r²SCAN predicts that Sr substituting for K in KLaTa2O6 (Fm-3m) (1 in 4) has a lattice parameter a of 8.052 Å, an average of the 12 shortest interatomic distances from the doping site of 2.798 Å and a ΔV/V (per-atom volumes) of 0.415 %.

PBEsol+DMFT gives Nb₅Te₄ (I4/m) a highest long-lived on-site d-electron moment in the paramagnetic (PM) phase of 0.127 μ_B, a maximum equal-time d-shell moment of 1.748 μ_B and a mass enhancement m*/m of 1.133.

r²SCAN predicts that Sr₃PtSn₃ (P1̄) has a density of electronic states g(E) within roughly 0.4 eV on either side of the Fermi level of 0.402 states/eV per atom.

r²SCAN gives a Rh(Gd) center (site 1 of 2) in cubic gadolinium oxide (1 in 16) a total spin moment ms of the cell of 105 μ_B and a largest atomic spin magnetic moment of 6.750 μ_B.